Calculated properties

Crystal  System  Functional  Remark  r_min(E = 1 eV) [Å]  r_min(E = 3 eV) [Å]  r_min(E = 10 eV) [Å]  r_min(E = 30 eV) [Å]  r_min(E = 100 eV) [Å]
neutral Ir atom interacting with a neutral Au atom in vacuum  lowest electronic state found, head-on collision, vs. center-of-mass energy  scalar-relativistic ωB97M-V  not checked against measurements; lacks spin-orbit coupling, which matters here  2.019  1.924  1.743  1.523  1.260